DFT results

Within r2SCAN+rVV10//rev-vdW-DF2, N(CH3)2 ligand loss, Mo((CH3)3CN)2(N(CH3)2)2(ads) → Mo((CH3)3CN)2(N(CH3)2)(ads) + N(CH3)2(ads), on Mo(110) with 24.0 B atoms/nm² preadsorbed (1.75 nm² cell) (remark: the same calculation in rev-vdW-DF2 missed its lab check on clean surfaces' barriers; the search may have missed a lower arrangement of the layer) is found to have a forward barrier E_a,fwd, referenced to the adsorbed reactant of 0.35 eV, an apparent activation barrier, referenced to the gas-phase reactant of -4.03 eV and an E_TS(covered) − E_TS(clean), both relative to the gas phase of 0.51 eV.
Within rev-vdW-DF2, CH3CH2OH* → CH3CHOH* + H* on Ru(0001) already carrying 11.8 × 10¹⁴ F adatoms/cm² (1.02 nm² cell) (remark: this method missed its lab check on clean surfaces' barriers) is found to have a forward barrier E_a,fwd, referenced to the adsorbed reactant of 1.79 eV.
Within optB88-vdW//rev-vdW-DF2, the reaction AlCpI* → Al(Cp)* + I* on Al-terminated D023-ZrAl3(110) (remark: the same calculation in rev-vdW-DF2 missed its lab check) is found to have a forward barrier E_a,fwd, referenced to the adsorbed reactant of 0.01 eV.
the surface reaction HCHO_ads → HCO_ads + H_ads on Rh(111) with 9.9 × 10¹⁴ cm⁻² of preadsorbed CO (1.01 nm² cell) was studied in optB88-vdW//rev-vdW-DF2 (remark: the same calculation in rev-vdW-DF2 missed its lab check on clean surfaces' barriers; the barrier may be too high, as the path starts above the reactants' lowest state), where its forward barrier E_a,fwd, referenced to the adsorbed reactant equals 0.69 eV, its activation barrier for the back reaction starting from separately adsorbed products equals 0.84 eV and its E_TS(covered) − E_TS(clean), both relative to the gas phase equals 0.73 eV.